compound; space group; case; theory; remark; migration energy for three-dimensional diffusion excluding zero-point energy [eV]; activation energy for three-dimensional migration including r2SCAN zero-point energy [eV]
niobium(IV) carbide (NbC); Fm3̄m; migration of the F interstitial, in its equilibrium configuration F kicks out a host C atom and occupies its site; PBEsol on rescaled r2SCAN geometries; not checked against measurements; 2.22; 2.23
vanadium aluminum carbide (V₂AlC); P6₃/mmc; migration of the O interstitial; PBEsol on rescaled r2SCAN geometries; not checked against measurements; 5.44; 5.43